Calculated properties

[DFT-LDA] MgSiO3 in C2/m, (100) surface, 6.2 Å film: ionization potential = 8.2 eV
[PBE+D3(BJ)] VMoS2Se2 in P3m1: lattice constant a = 3.213 angstrom, unit cell dimension c = 12.14 angstrom
[MACE-MPA-0 (machine-learned potential)] K4ZnP2(11-20) in #166, 14.2 Å thick film: surface energy = 0.3 J m-2
[SCAN] Ge3Si3N8 in Pm, neutral Si vacancy (site 2 of 3), 28-atom cell, from the pure elements (remark: doubtful: it includes the strain energy of another functional's geometry): defect formation enthalpy ΔH_f = 11.5 eV
[DFT (r2SCAN)] Mg4InSb in R-3m, neutral N interstitial, 24-atom cell, from the pure elements (remark: doubtful: it includes the strain energy of another functional's geometry): defect formation enthalpy ΔH_f = -0.3 eV
[DFT (PBE)] InGa2AsSb2(11-20) in #156, 6.6 Å thick film: ionization potential = 4.8 eV
[DFT (r2SCAN)] GaScAl2O6 in P21/c: cell volume per atom = 10 A^3/atom
[AM05] dhcp Co in P63/mmc, (0001) surface, 13.9 Å film: net magnetization = 1.6 Bohr magnetons per atom
[DFT (PBEsol)] ordered Mg0.5Cd0.5GeAs2 in #82, Cd_{i}^0 center, 32 atoms per supercell, pure elements as reference (remark: doubtful: it includes the strain energy of another functional's geometry): defect formation enthalpy ΔH_f = 1.4 eV
[DFT (PBE)] ordered In0.25Ga0.5Al0.25Sb in #6, Hg_{In} center, on 1 of 4 sublattice sites: lattice constant a = 7.362 angstrom, unit-cell parameter b = 4.405 angstrom, unit cell dimension c = 7.737 angstrom, average bond length at the dopant site (4 nearest neighbors) = 2.803 angstrom, atomic volume change ΔΩ/Ω_0 = -0.953 %
[DFT (PBE)] LiCa2Mg in #225: N(E) within ~0.4 eV of E_F = 0.921 states/eV per atom
[HSE06@PBE] monoclinic HfO2(0 0 1) in #14, 5.2 Å thick film: theoretical bandgap energy = 6.1 eV; vs expt.: bulk HfO2 (monoclinic, P21/c): band gap = 5.8 eV